DFT (PBEsol) predicts that PbSnTe2 (space group P4/mmm) has an energy of mixing from PbTe and SnTe in the Fm-3m structure of 6.880 meV/atom.
HSE06 hybrid DFT predicts that Pb3SnTe4 (space group Pm-3m) has an energy of mixing from PbTe and SnTe in the Fm-3m structure of 4.901 meV/atom.
rVV10+SOC gives PbSn3Te4 (space group Pm-3m) an energy of mixing from PbTe and SnTe in the Fm-3m structure of 1.461 meV/atom.